Computed values

formula & symmetry & theory & isotropic shear modulus [GPa] & isotropic Young's modulus [GPa] & isotropic Poisson's ratio & elastic constant C11 [GPa] & elastic constant C12 [GPa] & elastic constant C13 [GPa] & measured \\
\hline
rock-salt SrSe & Fm-3m & r²SCAN+D3 & 31.1 & 76.3 & 0.228 & 111 & 14.7 & 14.7 & - \\
LiH & Fm-3m & PBE+D3 & 51.8 & 109 & 0.0552 & 106 & 8.3 & 8.3 & shear modulus 35.9 GPa (polycrystal, 298 K, 6Li isotope, ultrasound), Young's modulus 76 GPa (polycrystal, 298 K, 7Li isotope, ultrasound), Poisson's ratio 0.086 (polycrystal, 298 K, 6Li isotope, ultrasound), C11 65.31 GPa (single crystal, 298 K, natural Li isotopes, adiabatic), C12 14.8 GPa (NaCl type, single crystal, 298 K, 7Li isotope, ultrasonic) \\